Simulation summary

| formula | symmetry | system | theory | average lattice thermal conductivity at room temperature from the Boltzmann transport equation with a machine-learned potential [W/mK] | lattice thermal conductivity (LTC) along the highest-LTC direction, MLFF-based BTE, 300 K [W/mK] | Boltzmann-transport lattice thermal conductivity κl along the poorest-conducting direction at room temperature from a machine-learned force field [W/mK] | κph anisotropy ratio (max/min, 300 K, MLFF + BTE) | average lattice thermal conductivity without isotope scattering at room temperature from the Boltzmann transport equation with a machine-learned interatomic potential [W/mK] | mean frequency-normalised phonon linewidth at room temperature from MLIP-based Boltzmann transport [%] |
|---|---|---|---|---|---|---|---|---|---|
| HfSn2O6 | P42/mnm | temperature: 300 | Boltzmann equation in PET-MAD, on a structure that the potential relaxed and DFT didn't | 25.44 | 26.79 | 24.77 | 1.08 | 26.13 | 0.89 |
| BaPb₂Sc₂S₆ | C2/c | temperature: 300 | Boltzmann equation in PET-MAD, on a structure that the potential relaxed and DFT didn't | 0.61 | 0.99 | 0.41 | 2.46 | 0.61 | 7.66 |